According to ωB97X-D3(BJ), gaseous GaMe(NMe2)2⁻ (doublet, anion of: bis(dimethylamido)(methyl)gallium) (remark: the ion is at best metastable) has a distance from central Ga to ligand C of 2.023 Å, a distance from central Ga to ligand N of 1.937 Å, a narrowest C–Ga–N angle of 109 deg, a θ_max(C–Ga–N) of 111 deg and a N–Ga–N valence angle of 107 deg.

At the PBE0-D3(BJ) level, the gas-phase reaction GaH2(iBu) → GaH2 + iBu (remark: not checked against measurements) shows a bond-breaking enthalpy at 298 K of 290.7 kJ/mol and a ΔS_rxn at 298 K and 1 bar of 175 J/(mol K).

According to r2SCAN on r2SCAN+rVV10 geometries, the reaction Hf-O + HF → Hf-F + H-O of one molecule with one Hf-O bond in HfO2 in the amorphous state (site-averaged over 3 representative bonds) (remark: the same calculation in r2SCAN+rVV10 missed its lab check on reaction energies; a learned potential made the glass; the search is unsure in glasses with a metal; many such bonds gave no path; at some sites the attacked bond doesn't fully break) has a reaction energy relative to the gas-phase molecule and the pristine glass (negative = exothermic) of -0.02 eV.

At the DFT (r2SCAN) level, an O atom (bonded to 1 In, 1 Ga and 1 Zn; 2.98 Å from the defect) at an O vacancy (charge +2; the missing O was bonded to 2 Ga and 1 Zn; nearest metals Zn at 2.2 Å, Ga at 2.3 Å, Ga at 2.6 Å, Zn at 3.3 Å and Zn at 3.5 Å) in amorphous oxide with a metal composition of In:Ga:Zn = 1:2:1 (remark: such values missed their lab check; a learned potential made the glass) shows a ¹⁷O quadrupolar coupling constant C_Q of -4.22 MHz and an EFG asymmetry parameter η of 0.77.

According to PBEsol ΔSCF on r2SCAN+rVV10 geometries, a C atom (in C7H11Ru; bonded to 2 H, C and Ru; one of 2 alike) of the adsorbed product of the step O-H* + Ru(EtCp)(dmpd) → O-Ru(dmpd)* + EtCpH (dmpd = 2,4-dimethylpentadienyl) on hydroxylated α-cristobalite SiO2(101) (single silanols, 4.9 OH/nm²) (adsorbed at an areal density of 0.61/nm²) (remark: not checked against measurements; the product may have lower forms) has a core-level C 1s binding-energy shift (relative to C bonded to 2 H, C and Ru in gaseous Ru(EtCp)(dmpd)) of 0.60 eV.

At the rev-vdW-DF2 level, the reaction AlH(N(CH3)2)2* → AlH(N(CH3)2)* + N(CH3)2* on Al-terminated Al3Ti(110) shows a transition-state Al–N bond length for the bond being broken of 3.07 Å, an abs(ν_imag) at the TS, rigid slab of 129 cm⁻¹, a net QTAIM charge on the adsorbate in the transition state of -1.59 e and a zero-point vibrational energy correction to the forward reaction barrier of -0.08 eV.

According to DFT-PBEsol, (Ca, W)-codoped t-Hf0.5Zr0.5O2 (P42/nmc) with dopants on 6.25% and 6.25% of cation sites, respectively (0 GPa, Hf14Zr14Ca2W2O64 quasirandom supercell, single configuration) (remark: not checked against measurements; the tetragonal cell is distorted, and is tetragonal only on average) has a shortest pseudocubic lattice parameter of 5.075 Å, an intermediate pseudocubic lattice constant of 5.082 Å and a maximum pseudocubic lattice parameter of 5.219 Å.

According to PBE0-D3(BJ) on r2SCAN+rVV10 geometries, the reaction Sn-O + HF → Sn-F + H-O of one molecule with one Sn-O bond in SnO2 in the amorphous state (representative scissile bond of 2.05 Å, attacked Sn center 6-fold coordinated by O, departing O 3-fold by Sn, angled 102° and 130° from that bond) (remark: a learned potential made the glass) has a computed band gap at Γ of the host cell before the molecule is added of 3.08 eV.

At the DFT (r2SCAN) level, an In atom (bonded to 5 O; to 6 O without the defect; 2.61 Å from the defect) at an O vacancy holding two H (charge 0; as two H on metals; the missing O was bonded to 3 In and 1 Zn; nearest metals In at 1.9 Å, In at 2.5 Å, In at 2.5 Å, Zn at 2.6 Å and In at 3.6 Å) in amorphous In-Ga-Zn oxide (In:Ga:Zn = 5:1:3) (remark: not checked against measurements; a learned potential made the glass; with the core hole its sign may differ) shows an initial-state In 1s binding energy relative to the average for indium in the defect-free film of -0.20 eV and an initial-state indium 1s core-electron binding energy minus that of the same atom without the defect of 0.03 eV.

According to RPBE//r2SCAN+rVV10, the reaction Al* + F* + H(Me2amd)(g) → Al(Me2amd)* + HF(g) (Me2amd = N,N'-dimethylacetamidinate) at a top Al atom (originally bonded to 5 F) on α-AlF3(01-12) at its fivefold site (1.92 nm² cell) (remark: not checked against measurements) has an energy of reaction for ligand uptake of 0.17 eV.

According to rev-vdW-DF2, Ru(CH2CHCHCH2)(PhEt) adsorbed on Ru(10-11) (PhEt: ethylbenzene) (remark: this method missed its lab check on binding energies) has a ΔG_ads (harmonic approximation, 200 °C, 10 Pa) of -3.74 eV, a ΔG_ads (harmonic approximation, 300 °C, 10 Pa) of -3.44 eV and a ΔG_ads (harmonic approximation, 400 °C, 10 Pa) of -3.15 eV.

According to vdW-DF2, NH3/c-TaN(100), clean surface, distorted (molecular adsorption, coverage 0.65 nm⁻²) (remark: the thin slab distorts; the surface is metastable, as it has a lower form) has a d_min(N_ads-Ta_surf) of 2.34 Å.

According to RPBE//rev-vdW-DF2, the reaction 3 Ir(acac)3(g) + 10 SiH3Cl(g) → Ir3Si5(s) + 9/2 CH3CHCH2(g) + 5 SiCl2(g) + 9 CH2CO(g) + 9/2 C2H4(g) + 9/2 CO2(g) + 15 H2(g) (acac: acetylacetonate) (remark: this method missed its lab check, putting depositions too far uphill) has a ΔEel for the reaction of 10.16 eV, a Gibbs free energy of reaction at 200 °C and 1 bar partial pressure of each gas of -13.52 eV, a Gibbs free energy of reaction at 300 °C and 1 bar partial pressure of each gas of -17.92 eV and a Gibbs free energy of reaction at 400 °C and 1 bar partial pressure of each gas of -22.30 eV.

According to RPBE, eta2-CuAl (remark: not checked against measurements) has a total Fermi surface area, summed over both spins of 24.9 Å⁻², a ⟨vF⟩ of 11.1 ×10⁵ m/s and a N(EF) of 0.218 states/(eV atom).

According to HSE06-D3(BJ)//r2SCAN+rVV10, the reaction O-H* + Sn(NMe2)4 → O-Sn(NMe2)3* + HNMe2 (first ligand exchange) on OH-covered wurtzite ZnO(0001) with 5.6 bridging OH groups per nm² (A = 1.08 nm² per surface cell) (remark: not checked against measurements; the polar slab has an unscreened field) has an E_ads of the unreacted molecule (negative = bound) of -2.38 eV, an energy change on going from the separated reactants to the separated products of -1.90 eV, a reaction energy ΔE, separated reactants → separated products, at the most favorable site found of -2.24 eV, a reaction energy from separated reactants to adsorbed products, before desorption of -2.64 eV and an E_des (product) of 0.74 eV.

At the RPBE//rev-vdW-DF2 level, the reaction Rh(CH3C(O)CHC(CH2)O)(acac)2* → Rh(acac)2* + CH3C(O)CHC(CH2)O* on Rh(111) (acac: acetylacetonate) shows an activation energy from the adsorbed reactant of 0.56 eV.

According to DFT (LDA), ZrO2:Sr (Pca2₁, 3.12% cation-site substitution, 1.56% of O sites vacant for charge balance) ((111) thin film under -2% epitaxial strain, equal biaxial, one Zr31SrO63 SQS supercell, single-domain, Cartesian 1 along the longest lattice vector of the polar cell, 3 along +P with fluorite as the zero of polarization) (remark: not checked against measurements) has a stiffness tensor element c44 of 86 GPa, a stiffness tensor element c55 of 92 GPa and a stiffness tensor element c66 of 122 GPa.

According to ωB97M-V/SMD//B3LYP-D4, the aqueous cleavage of the Si-O bond of SiF2-O in the ring SiF2O(SiH2O)4 (a cluster model of SiO2) by HF (3 added explicit waters, c(etchant) = 1 mol/L, along the associative path) (remark: this method missed its lab check) has an electronic energy of the reactant complex relative to the isolated reactants of -33.0 kJ/mol, a ΔE_elec of TS1 (Si–F formation, H transfer) vs. separated reactants of -22.9 kJ/mol, an electronic energy change on forming the intermediate adduct from the isolated reactants of -56.6 kJ/mol, a relative electronic energy of transition state 2 (Si-O scission and H transfer, separated reactants as zero) of -23.4 kJ/mol and an electronic energy of the exit-channel complex relative to the separated-reactant asymptote of -43.0 kJ/mol.

At the r2SCAN+rVV10 level, ZrO2:Be (Pca2₁, 3.12% cation-site substitution, 1.56% of O sites vacant for charge balance) ((111) thin film under -2% epitaxial strain, equal biaxial, one Zr31BeO63 SQS supercell, single-domain, Cartesian 1 along the longest lattice vector of the polar cell, 3 along +P with fluorite as the zero of polarization) (remark: not checked against measurements) shows a stiffness tensor element c11 of 390 GPa, a stiffness tensor element c22 of 376 GPa, a stiffness tensor element c33 of 337 GPa, a stiffness tensor element c23 of 123 GPa, a stiffness tensor element c13 of 127 GPa and a stiffness tensor element c12 of 168 GPa.

According to DFT (r2SCAN), an O atom (bonded to 1 In, 1 Ga and 1 Zn; 3.77 Å from the defect) at interstitial H (charge -1; as a hydroxyl; nearest metals In at 2.6 Å, Zn at 2.7 Å, In at 2.7 Å, Ga at 3.0 Å and Ga at 3.1 Å) in low-density amorphous InGaZnO4 (4.75 g/cm³) (remark: not checked against measurements; a learned potential made the glass; metals trap two of the electrons, and in HSE06 such forms are almost never as stable as charge +1; without the cell's charged background, about 0.2 eV higher per unit of positive charge; with the core hole its sign may differ) has an initial-state O 1s binding energy relative to the average for oxygen in the defect-free film of 0.12 eV and an initial-state oxygen 1s core-electron binding energy minus that of the same atom without the defect of 0.15 eV.

According to DFT (r2SCAN), NbN (niobium nitride) [Fm-3m] (shear plane (111), shear direction [11-2], remaining stresses zero) (remark: this method missed its lab check; in r2SCAN the structure is unstable, or nearly so, even before it's strained; earlier instabilities weren't tested) has a theoretical shear strength at the first true-stress peak of 10.7 GPa and an ideal-strength-to-shear-modulus ratio of 0.080.

At the HSE06 on r2SCAN+rVV10 geometries level, HfO2 in the centrosymmetric orthorhombic Pbcn structure with vanadium substituting for 3.12% of the cations and nitrogen for 1.56% of the anions (0 GPa, Hf31VO63N quasirandom supercell, single configuration) (remark: not checked against measurements) shows a total energy relative to the ferroelectric orthorhombic phase (Pca21) of -13.9 meV per formula unit.

According to harmonic transition-state theory on optB88-vdW//rev-vdW-DF2, the reaction TiCp(NH)* → Ti(Cp)* + NH* on N/Ti-terminated TiN(100) (remark: the same calculation in rev-vdW-DF2 missed its lab check on barriers; the saddle has no imaginary mode on a rigid slab) has a decadic logarithm of the forward rate coefficient in s⁻¹ at 200 °C of -12.7, a decadic logarithm of the forward rate coefficient in s⁻¹ at 300 °C of -8.2, a decadic logarithm of the forward rate coefficient in s⁻¹ at 400 °C of -5.1 and a common logarithm of the rate constant of the back reaction in s⁻¹ per site, at 300 °C and unit coverages of 10.3.

According to HSE06 on r2SCAN geometries (VASP), Cd substituting for Ga at the (110) antiphase boundary in GaAs (gallium arsenide) [F-43m] (after shear displacement parallel to the boundary plane, starting from the ideal structure, defect charge q = -1) (remark: not checked against measurements; the reference site may not be converged) has a segregation energy at the site closest to the fault plane (negative = bound) of 0.295 eV and an E_seg at the most stable site near the fault, negative for binding of -0.114 eV.